With DFT (PBE), we obtain for Ta<sub>2</sub>Re (I4/mmm, tetragonal) a net magnetic moment of 0.00 μB per atom.

Calculations on CoRhF<sub>6</sub> (R-3, rhombohedral) with r2SCAN meta-GGA yield a formation energy of -1.99 eV per atom.

With HSE06 hybrid DFT, we obtain for Ra<sub>2</sub>AcNbO<sub>6</sub> (R-3, rhombohedral) a theoretical band gap of 4.61 eV.

With r²SCAN+U, we obtain for manganese dioxide (I4<sub>1</sub>/amd, tetragonal) a theoretical band gap of 0.60 eV. In experiments on MnO2 (β, P42/mnm), the band gap is 0.26 eV.

Calculations on CoCrVO5 (C2/c) with r²SCAN+U yield a volume of 11.8 Å³ per atom.

With DFT (PBE), we obtain for CsNbCl6 (P63mc) a formation energy of -1.57 eV per atom.

With r2SCAN meta-GGA, we obtain for Li2SiS3 (Cmc21) a density of 1.95 g/cm³, an energy above competing phases of -10 meV/atom and a cohesive energy of 3.99 eV/atom. When it is measured, the density is 1.97 g/cm³ (equilibrium orthorhombic, calculated from lattice parameters).

Calculations on (C<sub>12</sub>H<sub>8</sub>Cl)Cl (P-1, triclinic) with r²SCAN+D4 yield a theoretical band gap of 2.46 eV.

Calculations on Mg<sub>2</sub>TeSe (Cmmm, orthorhombic) with HSE06+D3 yield a theoretical band gap of 3.44 eV.

Calculations on CsLi<sub>2</sub>AsS<sub>4</sub> (I-42m, tetragonal) with r2SCAN meta-GGA yield a formation energy of -0.95 eV per atom.

Calculations on Rb<sub>3</sub>Mn<sub>2</sub>Br<sub>7</sub> (P6<sub>3</sub>, hexagonal) with r2SCAN meta-GGA (remark: the magnetic order is undecided) yield a largest atomic moment of 4.50 μB, a magnetisation of 0.00 T and a lead of parallel spins over the best other order of -11 meV per magnetic atom.

With r2SCAN meta-GGA, we obtain for RbSrBi (Pnma, orthorhombic) a density of 4.78 g/cm³, an energy above competing phases of -51 meV/atom and a cohesive energy of 2.49 eV/atom.

Calculations on ZnMnO<sub>2</sub> (Pna2<sub>1</sub>, orthorhombic) with r2SCAN meta-GGA yield a formation energy of -1.76 eV per atom.

Calculations on Na<sub>6</sub>Bi<sub>2</sub>Cl (P6<sub>3</sub>/mcm, hexagonal) (treated as non-magnetic) with r2SCAN meta-GGA yield a density of 3.81 g/cm³, a cohesive energy of 2.01 eV/atom and a states at Fermi level of 0.147 per eV per atom.

With r2SCAN meta-GGA, we obtain for Na<sub>2</sub>CdSe<sub>2</sub> (Pbcn, orthorhombic) a density of 3.90 g/cm³, an energy above competing phases of 27 meV/atom and a cohesive energy of 2.72 eV/atom.

Calculations on InHf<sub>4</sub>S<sub>8</sub> (F-43m, cubic) with DFT (PBE) yield a formation energy of -1.35 eV per atom.

With r²SCAN+rVV10, we obtain for LiSrAs (P63/mmc) a density of 4.00 g/cm³, an energy above competing phases of -68 meV/atom and a cohesive energy of 3.42 eV/atom.

Calculations on GaZrS3 (P3m1) with HSE06 hybrid DFT yield a theoretical band gap of 1.18 eV.

Calculations on Hg<sub>2</sub>SiO<sub>4</sub> (P4<sub>2</sub>/n, tetragonal) with an optimally tuned hybrid (PBE-based, with a spin-orbit correction) yield a theoretical excess of the least direct gap over the band gap, by the optimally tuned hybrid of 0.20 eV.

With r2SCAN meta-GGA, we obtain for ReNF (Pmn21) (no spin) a volume of 11.7 Å³ per atom.

Calculations on KNaIn<sub>2</sub>Po<sub>4</sub> (P4/mcc, tetragonal) with r²SCAN+rVV10 yield a volume of 34.4 Å³ per atom.

With HSE06 hybrid DFT, we obtain for Ra<sub>2</sub>PdTeO<sub>6</sub> (Fm-3m, cubic) a net magnetic moment of 0.00 μB per atom.

With r²SCAN+rVV10, we obtain for CmBO<sub>3</sub> (P2<sub>1</sub>/c, monoclinic) a theoretical band gap of 3.51 eV.

Calculations on Li3LaSb2 (P-3m1) with r2SCAN meta-GGA yield a formation energy of -1.03 eV per atom.